Be-substituted Pbca ZrO2 (antipolar orthorhombic), Be/(all cations) = 3.12%, compensating O vacancy site fraction = 1.56%, on a (111) polar-phase template at +2% epitaxial strain, in its own energetically favored orientation, one Zr31BeO63 quasirandom configuration | PBEsol (remark: not checked against measurements) | shortest edge of the pseudocubic cell 5.079 Å | middle edge of the pseudocubic cell 5.116 Å | longest edge of the pseudocubic cell 5.303 Å
Cl-substituted ZnTe (F-43m, Te-site dopant fraction 6.25%, dopant concentration 1.1×10²¹ cm⁻³), non-SOC calculation, ordered array of charge-neutral dopants, undoped r2SCAN+rVV10 cell parameters | TASK on r2SCAN geometries (remark: the same calculation in HSE06 missed its lab check) | rise of the absorption edge (undoped host with as many electrons in rigid bands) 0.683 eV | optical effective mass (undoped host with as many electrons in rigid bands) 0.304 m_e | unscreened plasma energy (undoped host with as many electrons in rigid bands) 2.25 eV
amorphous In-Ga-Zn oxide (In:Ga:Zn = 3:2:1), O atom (neighbours Ga at 1.87 Å (which has 4 O), Zn at 1.91 Å (3 O), In at 2.18 Å (5 O), In at 2.48 Å (6 O); 2.47 Å from the defect) at an O vacancy (charge +2; the missing O was bonded to 2 In, 1 Ga and 1 Zn; nearest metals In at 2.3 Å, In at 2.3 Å, Ga at 2.3 Å, Zn at 2.4 Å and Ga at 3.6 Å), 1 eV broadening, energy scale calibrated to ZnO's measured peak | r2SCAN with a full core hole (remark: such values missed their lab check; a learned potential made the glass; includes a lasting rearrangement of the glass) | onset of the O K-edge absorption (where the cross-section reaches 0.25 Mb) 532.62 eV | centroid of the O K-edge absorption (over 528 to 548 eV) 538.36 eV | peak energy of the O K-edge absorption (1st of 2 peaks) 534.7 eV | peak energy of the O K-edge absorption (2nd of 2 peaks) 538.4 eV
bilayer of a-HfO2 on top of a-In2O3, In atom (bonded to 5 O at 2.03 to 2.50 Å; 2.4 Å from the defect's centre; 3.1 Å into the amorphous In2O3 from the interface) at an O vacancy (charge 0; 1.3 Å into the amorphous In2O3 from the interface) in a stack | PBEsol ΔSCF on HSE06 geometries (remark: atoms' shifts narrowly missed their lab check; one small model of the interface) | core-level In 3d binding-energy shift (relative to the mean line inside the amorphous In2O3 without the defect) -0.02 eV | initial-state part of the In 3d shift (relative to the mean line inside the amorphous In2O3 without the defect) 0.33 eV | final-state (screening) part of the In 3d shift (relative to the mean line inside the amorphous In2O3 without the defect) -0.35 eV
amorphous InGaZnO4 surface carrying 6.9 × 10¹⁴ OH/cm², band of the Ga-O stretch of OH bonded to Ga (the higher in wavenumber of 2 such; one mode per cell) at the reacting site before the step O-H* + Si(OEt)4 → O-Si(OEt)3* + EtOH, supercell cross-section 1.2 nm² | PBEsol (remark: one small patch, and a learned potential made the glass) | mean length of the stretching bonds 1.786 Å
amorphous Ga-Zn oxide (Ga:Zn = 1:2), Zn atom (bonded to 5 O at 1.97 to 2.34 Å), defect-free, quenched sample 4 | LAK on r2SCAN geometries (remark: such values missed their lab check; a learned potential made the glass) | quadrupole coupling C_Q of ⁶⁷Zn 11.8 MHz
a-SiO2 with CH3 bonded to surface Si at 4.1 groups/nm², F atom (bonded to Si of the surface) of reacted ClF3 (split into ClF (with no bond to the surface), CH3F (with CH3 from the slab, with no bond to the surface) and F (on Si)), adsorbed at an areal density of 0.69/nm² | r2SCAN ΔSCF on r2SCAN+rVV10 geometries (remark: not checked against measurements; one small patch, and a learned potential made the glass; other products may be lower) | core-level F 1s binding-energy shift (relative to F bonded to Cl in gaseous ClF3, a mean over 3 such atoms) -0.89 eV | initial-state part of the F 1s shift (relative to F bonded to Cl in gaseous ClF3, a mean over 3 such atoms) -1.13 eV | final-state (screening) part of the F 1s shift (relative to F bonded to Cl in gaseous ClF3, a mean over 3 such atoms) 0.24 eV
one Sc atom on suspended single-layer 1T-TiS2 with a closest-spaced pair of V_S, one per face, at the saddle point for penetration through the sheet | r2SCAN+rVV10 | distance from the sheet's mid-plane 0.95 Å | Bader charge of Sc 1.67 e | Hirshfeld moment of Sc 0.11 μB | net spin moment 5 μB | shortest Sc-S distance 2.43 Å | shortest Sc-Ti distance 2.74 Å
bare anatase TiO2(101), C atom (bonded to 3 H and S) of intact adsorbed MeSH, coverage 0.86 per nm² | HSE06 ΔSCF on r2SCAN+rVV10 geometries (remark: not checked against measurements) | core-level C 1s binding-energy shift (relative to C bonded to 3 H and S in gaseous MeSH) -0.45 eV
missing O atom near the interface of a HfO2 film on Ge(001), 1.1 Å into the amorphous HfO2 from interface 2, the lower (001) face of Ge against HfO2, at a site bonded to 1 Ge + 1 Hf | HSE06 (remark: one site in one model) | net spin moment (charge state 0) 0.00 μB | shortest distance across the vacancy, Ge-Hf (charge state 0) 3.08 Å
subsurface interstitial O under the Si-terminated PtSi(011) surface, axes b < a < c, the most weakly bound atom of an adsorbed layer of 5.1 O atoms/nm² (4 per cell), with the others left on the surface, most stable site up to 2.37 Å deep | rev-vdW-DF2 (remark: the layer reconstructs the surface, and other reconstructions may be lower; a whole plane shifted sideways, so it may depend on the slab's size; metastable, as a structure with a displaced host atom lies over 1 eV lower) | vibrational frequency of O in the fixed host (lowest of three modes) 260 cm⁻¹ | vibrational frequency of O in the fixed host (middle of three modes) 534 cm⁻¹ | vibrational frequency of O in the fixed host (highest of three modes) 676 cm⁻¹
GaAs, interstitial N, net spin moment: 1 μB for charge 0, 0 μB for charge -1 | r2SCAN + one-dimensional multiphonon theory with HSE06 coupling (remark: from an extrapolated curve; other routes probably dominate; such values missed their lab check badly, and real capture can be far faster) | direct multiphonon capture cross-section at 300 K (hole capture at charge -1) 1.3e-16 cm²